Calculated properties

Q: What does r2SCAN give for C$_{4}$H$_{5}$N$_{2}$O$_{3}$P in P2$_{1}$/c, no. 14 (external pressure of 4 GPa)?
A: The electron band mass is 2.03 m_e.

Q: What does PBEsol give for Cd$_{6}$InSb in I4/mmm, no. 139 (in the unit cell of Au$_{6}$InSb) (remark: doubtful)?
A: The density of electronic states g(E) within roughly 0.2 eV on either side of the Fermi level is 0.405 states/eV per atom.